At the DFT (r2SCAN) level, LiPuO2(PO4) (P-1, triclinic) shows an abs(m_spin) on Pu (SOC) of 1.50 Bohr magnetons and a net spin moment μ_S from a spin-orbit calculation of 1.86 μB per formula unit.
At the DFT (r2SCAN) level, CsKNpO4 (I4mm, tetragonal) shows an abs(m_spin) on Np (SOC) of 0.88 Bohr magnetons.
According to DFT (r2SCAN), Ca3PaPu2N6 (C2/m, monoclinic) has an abs(m_spin) on Pu (SOC) of 3.81 Bohr magnetons and a net spin moment μ_S from a spin-orbit calculation of 8.69 μB per formula unit.
According to DFT (r2SCAN), EuNpP2 (R-3m) has an abs(m_spin) on Eu (SOC) of 6.55 Bohr magnetons, an abs(m_spin) on Np (SOC) of 3.13 Bohr magnetons, an abs(m_spin) on P (SOC) of 0.17 Bohr magnetons and a net spin moment μ_S from a spin-orbit calculation of 9.85 μB per formula unit.
At the DFT (r2SCAN) level, Ta2Co3Rh3 (Pmmm, orthorhombic) shows an abs(m_spin) on Ta (SOC) of 0.25 Bohr magnetons and a net spin moment μ_S from a spin-orbit calculation of 3.49 μB per formula unit.
According to r2SCAN+U, AcNp2F11 (Ibam) has an abs(m_spin) on Np (SOC) of 2.46 Bohr magnetons.
According to DFT (r2SCAN), Cs2K2IrO4 (C2/m) has an abs(m_spin) on Ir (SOC) of 1.11 Bohr magnetons and an abs(m_spin) on O (SOC) of 0.27 Bohr magnetons.
At the DFT (r2SCAN) level, BaCa3Ir (Pm-3m, cubic) shows an abs(m_spin) on Ba (SOC) of 0.16 Bohr magnetons.